| Crystal | Case | Functional | Remark | Result |
|---|---|---|---|---|
| amorphous oxide of In and Zn in the atomic ratio 1:3 | O atom (bonded to 4 In; 3.60 Å from the defect) at interstitial H (charge -1; as a hydroxyl; nearest metals Zn at 2.6 Å, In at 2.7 Å, In at 2.8 Å, Zn at 2.9 Å and Zn at 2.9 Å) | DFT (r2SCAN) | such values missed their lab check; a learned potential made the glass; it may ionize in a larger cell; metals trap two of the electrons, and in HSE06 such forms are almost never as stable as charge +1; the sign means little, as η is near 1 | ¹⁷O quadrupolar coupling constant C_Q 3.00 MHz; electric-field-gradient (EFG) asymmetry η 0.99 |
| CuCl2(001) | reaction Cu* + 2 Cl* + CO(g) → Cu vacancy + CuCl2(CO)(g) at a top Cu atom (originally bonded to 4 Cl), 1.67 nm² cell | HSE06-D3(BJ)//r2SCAN+rVV10 | not checked against measurements; a lower magnetic state may exist; its electronic state is in doubt | overall reaction energy per removed atom 3.10 eV |